DFT results

| crystal | space group | system | theory | remark | result |
|---|---|---|---|---|---|
| V<sub>2</sub>Se<sub>3</sub>Te | - | two-dimensional crystal | DFT-PBEsol | - | highest spin moment of any atom 0.910 μ_B |
| BaPbHf<sub>2</sub>O<sub>6</sub> | P4/mmm | - | DFT-PBE | - | mean atomic volume 14.5 Å³/atom |
| NbTi<sub>3</sub>O<sub>8</sub> | P2/m | - | SevenNet-l3i5 (machine-learned potential) | - | mean atomic volume 11.1 Å³/atom |
| Na<sub>2</sub>La<sub>2</sub>O<sub>3</sub>Se | Imm2 | - | DFT-PBE | - | electron effective mass m* 0.44 m_e |
| Ca<sub>4</sub>PSbO | I4mm | +1.6% biaxial strain in the (001) plane, other dimensions held | DFT-PBE | - | electron effective mass m* 0.28 m_e |
| cubic perovskite RbMgF3 | Pm-3m | - | PET-MAD-S 1.6 (machine-learned potential) | - | mean atomic volume 13.3 Å³/atom |
| Ta<sub>4</sub>NbCr<sub>3</sub>C<sub>4</sub> | Pm | - | DFT (LDA) | doubtful: it includes the strain energy of another functional's geometry | enthalpy of formation -0.36 eV atom⁻¹ |
| CdHg<sub>5</sub>Te<sub>6</sub> | Pm | - | AM05 | - | enthalpy of formation -0.22 eV atom⁻¹ |
| TiCo<sub>2</sub>Be | Fm-3m | - | PET-OMat-S (machine-learned potential) | - | bulk modulus 185 GPa |
| WAsBi | Pmn2<sub>1</sub> | - | DFT-PBE | - | enthalpy of formation 0.42 eV atom⁻¹ |
| Ga2Al2SbAs3 | Amm2 | +1.5% uniaxial strain along [010] | DFT-PBEsol | - | cell parameter a 4.090 Å; length of lattice vector b 8.314 Å; lattice constant c 11.49 Å; ρ<sub>calc</sub> 4.591 g/cm³; average distance from each atom to its closest neighbor 2.487 Å; minimum first-shell distance around Sb 2.587 Å |
| HfTiSe<sub>4</sub> | - | two-dimensional crystal, +4% uniaxial strain along a shortest lattice vector | DFT (LDA) | - | workfunction 5.57 eV |
| Si<sub>2</sub>GeO<sub>6</sub> | C222 | -1% biaxial strain in the (001) plane | DFT (LDA) | doubtful | harmonic average of the effective mass of holes over crystal directions 2.551 m_e |
| Sc<sub>2</sub>InGaSe<sub>6</sub> | R3 | - | SevenNet-0 (machine-learned potential) | - | bulk modulus 61 GPa |
| In2GaAl3N6 | Cm | -2.25% biaxial strain in the (001) plane, other dimensions held | HSE06@PBE | - | computed band gap 3.08 eV |
| WMoN2 | P3m1 | P3m1 order with 6% unlike pairs | DFT-PBEsol | - | mean atomic volume 9.9 Å³/atom |